Hf4InC2Sb (P-6m2)
functional: PET-OMat-S (machine-learned potential)
remark: without LO-TO splitting
highest-frequency Γ mode without LO–TO splitting: 579 cm-1

ordered W₁.₅Mo₀.₅Cr (P4/mmm)
functional: DFT-PBEsol
remark: without LO-TO splitting
highest-frequency Γ mode without LO–TO splitting: 325 cm-1

intermetallic CrRu₂ (C2/m)
functional: MACE-MPA-0 (machine-learned potential)
remark: without LO-TO splitting
highest-frequency Γ mode without LO–TO splitting: 225 cm-1

rubidium chromium selenide (RbCrSe₂) (P3̄m1)
functional: SevenNet-0 (machine-learned potential)
remark: without LO-TO splitting
highest-frequency Γ mode without LO–TO splitting: 227 cm-1

intermetallic AuAgCuIn₃ (C2/m)
functional: MACE-MPA-0 (machine-learned potential)
remark: without LO-TO splitting
highest-frequency Γ mode without LO–TO splitting: 180 cm-1

intermetallic Zr₂PtPdGa₂ (P6̄m2)
functional: MACE-MPA-0 (machine-learned potential)
remark: without LO-TO splitting
highest-frequency Γ mode without LO–TO splitting: 214 cm-1

Nb4GaC2P (P-6m2)
functional: DFT-PBEsol
remark: without LO-TO splitting
highest-frequency Γ mode without LO–TO splitting: 638 cm-1

Rh4PdGa5 (P4/mmm)
functional: PET-OMat-S (machine-learned potential)
remark: without LO-TO splitting
highest-frequency Γ mode without LO–TO splitting: 227 cm-1

CaAgAsO₄ (I4̄)
functional: DFT-PBEsol
remark: without LO-TO splitting
highest-frequency Γ mode without LO–TO splitting: 787 cm-1

RhAsTe (P21/c)
functional: DFT-PBEsol
remark: without LO-TO splitting
highest-frequency Γ mode without LO–TO splitting: 263 cm-1

Al₂TeSe₄ (I4/m)
functional: PET-OMat-S (machine-learned potential)
remark: without LO-TO splitting
highest-frequency Γ mode without LO–TO splitting: 401 cm-1

Cu2HgGeS2Te2 (Fmm2)
functional: DFT-PBEsol
remark: without LO-TO splitting
highest-frequency Γ mode without LO–TO splitting: 306 cm-1

intermetallic AgCu₂Zn₃ (P4/mmm)
functional: DFT-PBEsol
remark: without LO-TO splitting
highest-frequency Γ mode without LO–TO splitting: 215 cm-1

BaPd2GaSb (P4/nmm)
functional: PET-OMAD-S (machine-learned potential)
remark: without LO-TO splitting
highest-frequency Γ mode without LO–TO splitting: 183 cm-1

hafnium zirconium niobium nitride (Hf₂ZrNbN₄) (I4̄m2)
functional: PET-OMAD-S (machine-learned potential)
remark: without LO-TO splitting
highest-frequency Γ mode without LO–TO splitting: 552 cm-1

zirconium titanium nitride (ZrTiN) (Pmn2₁)
functional: MACE-MPA-0 (machine-learned potential)
remark: without LO-TO splitting
highest-frequency Γ mode without LO–TO splitting: 476 cm-1

francium lutetium sulfide (FrLuS₂) (P6₃/mmc)
functional: PET-MAD-S 1.6 (machine-learned potential)
remark: without LO-TO splitting
highest-frequency Γ mode without LO–TO splitting: 278 cm-1

Ba₂N₂F (C2/c)
functional: DFT-PBEsol
remark: without LO-TO splitting
highest-frequency Γ mode without LO–TO splitting: 1333 cm-1

iridium copper oxide (Ir₂CuO₆) (P4₂/mnm)
functional: SevenNet-l3i5 (machine-learned potential)
remark: without LO-TO splitting
highest-frequency Γ mode without LO–TO splitting: 717 cm-1

Ti2Pt2Pd (P4/mbm)
functional: DFT-PBEsol
remark: without LO-TO splitting
highest-frequency Γ mode without LO–TO splitting: 329 cm-1

In3Al2N3P2 (Cm)
functional: PET-MAD-S 1.6 (machine-learned potential)
remark: without LO-TO splitting
highest-frequency Γ mode without LO–TO splitting: 678 cm-1

SrCa2Zn2 (Cmmm)
functional: DFT-PBEsol
remark: without LO-TO splitting
highest-frequency Γ mode without LO–TO splitting: 175 cm-1

MgTaIrZn (F-43m)
functional: MACE-MPA-0 (machine-learned potential)
remark: without LO-TO splitting
highest-frequency Γ mode without LO–TO splitting: 295 cm-1

In₃Ga₂PSb₄ (R3m)
functional: MACE-MPA-0 (machine-learned potential)
remark: without LO-TO splitting
highest-frequency Γ mode without LO–TO splitting: 293 cm-1

sodium magnesium tin selenide (Na₂MgSnSe₄) (I4̄)
functional: DFT (r2SCAN)
remark: without LO-TO splitting
highest-frequency Γ mode without LO–TO splitting: 296 cm-1

Ca₃SeC₃ (P6̄m2)
functional: MACE-MPA-0 (machine-learned potential)
remark: without LO-TO splitting
highest-frequency Γ mode without LO–TO splitting: 1570 cm-1

Hf3MnN (Cmcm)
functional: DFT-PBEsol
remark: without LO-TO splitting
highest-frequency Γ mode without LO–TO splitting: 550 cm-1

Pd3CuGa2 (Ibam)
functional: MACE-MPA-0 (machine-learned potential)
remark: without LO-TO splitting
highest-frequency Γ mode without LO–TO splitting: 271 cm-1

intermetallic Ni₂Sn (P6₃/mmc)
functional: MACE-MPA-0 (machine-learned potential)
remark: without LO-TO splitting
highest-frequency Γ mode without LO–TO splitting: 236 cm-1

hafnium titanium nitride (Hf₂TiN₂) (C2/m)
functional: DFT-PBEsol
remark: without LO-TO splitting
highest-frequency Γ mode without LO–TO splitting: 612 cm-1

yttrium manganese germanide (YMnGe) (P4/nmm)
functional: DFT (r2SCAN)
remark: doubtful; without LO-TO splitting
highest-frequency Γ mode without LO–TO splitting: 213 cm-1

intermetallic Pd₆Ag₅Bi (Cmmm)
functional: PET-OMat-S (machine-learned potential)
remark: without LO-TO splitting
highest-frequency Γ mode without LO–TO splitting: 181 cm-1